Calculated properties

[binary-encounter-Bethe (BEB) theory on G0W0 levels//ωB97X-D3(BJ)] gaseous NbOF3, name: trifluorooxoniobium (remark: not checked against measurements): electron-impact ionization rate coefficient (Maxwellian electrons, kT = 2 eV) = 3.5e-17 m³/s, electron-impact ionization rate coefficient (Maxwellian electrons, kT = 3 eV) = 5.2e-16 m³/s, electron-impact ionization rate coefficient (Maxwellian electrons, kT = 5 eV) = 5.4e-15 m³/s, electron-impact ionization rate coefficient (Maxwellian electrons, kT = 10 eV) = 4e-14 m³/s
[r2SCAN molecular dynamics] Si(100)-(2×1), with one Cl on each dimer atom, one impact of a neutral 50 eV Xe atom, incident along the normal, aimed at a point 0.1 Å from the highest Si atom, on a line that passes 0.75 Å from Cl 1.9 Å above the top and 0.10 Å from Si at the top, slab at 0 K, at the moment of the greatest force on the projectile (remark: one trajectory, not a mean): force on the projectile = 27.9 eV/Å, distance from the projectile to the nearest Cl atom = 1.90 Å, depth of the projectile (below the host's highest atom, negative above it) = -3.29 Å, kinetic energy of the projectile = 32.43 eV
[HSE06 ΔSCF on r2SCAN geometries] amorphous InGaZnO4 (cooled at 3 K/ps), In atom (with a share of the trapped electrons; neighbours O at 2.20, 2.27, 2.28, 2.29 and 2.41 Å; nearest metal Ga at 2.86 Å; 1.78 Å from the defect) at an O vacancy with one H 2.3 Å away (charge -1; as H on metal; the missing O was bonded to 2 In and 1 Ga; the metals nearest to the vacant site are Ga at 1.4 Å, In at 1.8 Å, In at 2.2 Å, Ga at 3.3 Å and Zn at 3.5 Å) (remark: not checked against measurements; a learned potential made the glass; metals trap two of the electrons, and in HSE06 such forms are almost never as stable as charge +1; without the cell's charged background, about 0.2 eV higher per unit of positive charge): core-level In 3d binding-energy shift (relative to its element's mean in the defect-free film) = 0.03 eV
[HSE06] Zn replacing Hf near the interface of an amorphous HfO2 layer on amorphous InGa3Zn2O8, 1.7 Å inside a-HfO2 from interface #1, 6 oxygen neighbours, Fermi level at the amorphous InGa3Zn2O8 VBM, relative to bulk hcp Zn and hcp Hf (remark: one site in one model; not converged with the cell's size; a hybrid's energy for a metal is a doubtful reference; not checked against measurements): formation energy (charge -1) = 11.08 eV, formation energy (charge -2) = 12.73 eV
[r2SCAN-D4//ωB97X-D3(BJ)] gas-phase ligand exchange between Si(CH3)2(OCH3)2 and Al(CH3)3 to form Si(CH3)3(OCH3) and Al(CH3O)(CH3)2 (remark: not checked against measurements): activation enthalpy at 298 K (from separated reactants, singlet path) = 30.8 kJ/mol
[r2SCAN] rutile GeO2 (P42/mnm) with H/(H+O) = 1.04% (7.5×10²⁰ cm⁻³), periodic charge-neutral doping, pristine r2SCAN lattice constants, SOC not included (remark: not checked against measurements): number of free electrons per dopant = 1
[RPBE//r2SCAN+rVV10] α-AlF3 (11-20), reaction Al(NMe2)* + F* + HNMe2(g) → Al(NMe2)2* + HF(g) at a top Al atom (originally bonded to 5 F), A = 1.39 nm² per surface cell (remark: not checked against measurements; a state may be metastable): reaction energy of the ligand's uptake = 1.69 eV
[HSE06-D3//r2SCAN+rVV10] SiH(NMe2)3 adsorbed on bare wurtzite ZnO(10-10), coverage 0.75 per nm², reacted: split into SiC6H18N3 (on O and Zn) and H (on Zn), 1 Si-H bond opened (remark: not checked against measurements; other products may be lower): reactive adsorption energy from the gas (negative if exothermic) = -2.81 eV